Simulation summary

Within r2SCAN, trigonal Ga₃AsSe₂ (space group P3m1) is found to have an electronic dielectric permittivity ε_el (r2SCAN meta-GGA) of 8.18. trigonal ZnGe₄Te₅ (space group P3m1) was studied in r2SCAN, where its electronic dielectric permittivity ε_el (r2SCAN meta-GGA) equals 26.16. Within r2SCAN, rhombohedral AlTi₃Si₃O₁₂N (space group R3) is found to have an electronic dielectric permittivity ε_el (r2SCAN meta-GGA) of 4.15. Within r2SCAN, MgAl3GeN5 (space group C2221) is found to have an electronic dielectric permittivity ε_el (r2SCAN meta-GGA) of 4.45. Within r2SCAN, half-Heusler ZrRuTe is found to have an electronic dielectric permittivity ε_el (r2SCAN meta-GGA) of 15.62. Within r2SCAN, Al2S3 (space group Imm2) is found to have an electronic dielectric permittivity ε_el (r2SCAN meta-GGA) of 4.45. Within r2SCAN, tetragonal K₂HgSnTe₄ (space group I4̄) is found to have an electronic dielectric permittivity ε_el (r2SCAN meta-GGA) of 6.52. Within r2SCAN, orthorhombic tantalum dioxybromide (TaO₂Br) (space group Cmcm) is found to have an electronic dielectric permittivity ε_el (r2SCAN meta-GGA) of 4.36. Within r2SCAN, tetragonal BeGa₂O₄ (space group I4̄2d) is found to have an electronic dielectric permittivity ε_el (r2SCAN meta-GGA) of 3.43. Within r2SCAN, SnBrF (space group Pnma) is found to have an electronic dielectric permittivity ε_el (r2SCAN meta-GGA) of 4.05. Within r2SCAN, orthorhombic Rb₂Te₂ (space group Pbam) is found to have an electronic dielectric permittivity ε_el (r2SCAN meta-GGA) of 4.92. monoclinic ordered Cd₂In₀.₅Ga₀.₅AsS₂ (space group Cm) was studied in r2SCAN, where its electronic dielectric permittivity ε_el (r2SCAN meta-GGA) equals 7.15. Within r2SCAN, KVMoO6 (space group Cc) is found to have an electronic dielectric permittivity ε_el (r2SCAN meta-GGA) of 4.52. Within r2SCAN, rhombohedral GaAlSe₃ (space group R3m) is found to have an electronic dielectric permittivity ε_el (r2SCAN meta-GGA) of 6.98. Within r2SCAN, tetragonal VBO₄ (space group I4̄) is found to have an electronic dielectric permittivity ε_el (r2SCAN meta-GGA) of 3.43. Within r2SCAN, monoclinic Nb₃TeIBr₃Cl₃ (space group Cm) is found to have an electronic dielectric permittivity ε_el (r2SCAN meta-GGA) of 6.41. monoclinic Hg₂GaTe₃I (space group Cm) was studied in r2SCAN, where its electronic dielectric permittivity ε_el (r2SCAN meta-GGA) equals 8.53. Within r2SCAN, trigonal YSiAsO₆ (space group P312) is found to have an electronic dielectric permittivity ε_el (r2SCAN meta-GGA) of 3.51. Within r2SCAN, triclinic Cs₈Zn₃BeTi₄O₁₆ (space group P1) is found to have an electronic dielectric permittivity ε_el (r2SCAN meta-GGA) of 3.43. rhombohedral gallium oxyhydroxide (GaO(OH)) (space group R3m) was studied in r2SCAN, where its electronic dielectric permittivity ε_el (r2SCAN meta-GGA) equals 3.28. Within r2SCAN, anatase hafnia is found to have an electronic dielectric permittivity ε_el (r2SCAN meta-GGA) of 3.87. As measured, HfO2 (phase not stated) has an electronic permittivity of 4 (from refractive index squared). Within r2SCAN, hexagonal ZnIn2S4 (space group P-3m1) is found to have an electronic dielectric permittivity ε_el (r2SCAN meta-GGA) of 6.12. Experiment gives ZnIn2S4 (phase not stated) an electronic permittivity of 6 (in the basal plane, 300 K, uniaxial (non-spinel) modification, infrared). Within r2SCAN, monoclinic Cs₂Te₂S (space group P2₁) is found to have an electronic dielectric permittivity ε_el (r2SCAN meta-GGA) of 5.64. Within r2SCAN, K2SrV4O12 (space group P4/nbm) is found to have an electronic dielectric permittivity ε_el (r2SCAN meta-GGA) of 3.08. Within r2SCAN, orthorhombic InGeSiAs (space group Pmn2₁) is found to have an electronic dielectric permittivity ε_el (r2SCAN meta-GGA) of 13.26. monoclinic niobium oxide dichloride (NbOCl₂) (space group C2) was studied in r2SCAN, where its electronic dielectric permittivity ε_el (r2SCAN meta-GGA) equals 4.85. hexagonal neodymium indate (NdInO₃) (space group P6₃cm) was studied in r2SCAN, where its electronic dielectric permittivity ε_el (r2SCAN meta-GGA) equals 4.17. Within r2SCAN, orthorhombic CaScB₃O₇ (space group Cmm2) is found to have an electronic dielectric permittivity ε_el (r2SCAN meta-GGA) of 3.46. Within r2SCAN, cubic Cs₂MgCl₄ (space group Fd3̄m) is found to have an electronic dielectric permittivity ε_el (r2SCAN meta-GGA) of 2.29. Within r2SCAN, SrPbO2 (space group P21/m) is found to have an electronic dielectric permittivity ε_el (r2SCAN meta-GGA) of 4.56. Within r2SCAN, Pb2LaAl3O8 (space group Pn-3m) is found to have an electronic dielectric permittivity ε_el (r2SCAN meta-GGA) of 3.62. ZnSi2Se (space group R3m) was studied in r2SCAN, where its electronic dielectric permittivity ε_el (r2SCAN meta-GGA) equals 9.63.